crystal	symmetry	case	theory	result
GaBNP	P3m1	(0001) in-plane biaxial strain of -3.6%	LAK	mean electron mass 0.25 electron masses
BaSr$_2$MgTe$_4$	P2/m	-	rMS-RPBEl	energy of formation -1.51 eV per atom
TiRu2RhAl2	Cmmm	+2.4% uniaxial strain along [010], other dimensions held	GGA-PBEsol	lowest optical phonon at the zone centre (negative if imaginary) 125.8 cm⁻¹
ordered Cd$_{0.8}$Zn$_{0.2}$Se$_{0.4}$Te$_{0.6}$	R3m	-	HSE03	calculated band gap 0.79 eV
MgSnCl$_6$	R$\bar{3}$	-	PET-MAD-S 1.6 (machine-learned potential)	shear modulus (Hill average) 22.82 GPa; Young's modulus (Hill average) 55.01 GPa; elastic constant C11 55.10 GPa; elastic constant C12 10.61 GPa; elastic constant C13 21.07 GPa; elastic constant C33 69.57 GPa
MgCu$_2$Te$_2$	R$\bar{3}$m	-	PET-OMAD-S (machine-learned potential)	elastic constant C11 91.47 GPa; elastic constant C12 41.91 GPa; elastic constant C13 34.94 GPa; elastic constant C33 128.4 GPa; elastic constant C44 0.32 GPa
BaAu$_2$In	R$\bar{3}$m	-	r2SCAN+rVV10	energy of formation -0.61 eV per atom
YP$_5$	P2$_1$/m	ε_[010] = -1.6%, uniaxial	HSE	lowest optical phonon at the zone centre (negative if imaginary) 108.1 cm⁻¹
Ta$_5$Pt$_2$	I4/mmm	-	GGA-PBEsol	density of states within about 0.2 eV of the Fermi level 0.844 states/eV per atom; shear modulus (Hill average) 78.42 GPa; Young's modulus (Hill average) 211.2 GPa; elastic constant C11 291.8 GPa; elastic constant C12 200.6 GPa; elastic constant C13 190.5 GPa
ordered AlP$_{0.5}$Sb$_{0.5}$	R3m	P = 1 GPa	PET-MAD-S 1.6+D3(BJ) (machine-learned potential)	volume 24.1 Å³ per atom
YMnAl$_2$	Cmcm	-	optB86b-vdW	density of states within about 0.2 eV of the Fermi level 0.703 states/eV per atom; spin polarisation near the Fermi level -16.48 %; largest spin moment on one atom 2.956 μB
Cd$_7$Se$_6$Te	R3m	-	MACE-MPA-0 (machine-learned potential)	volume 31.2 Å³ per atom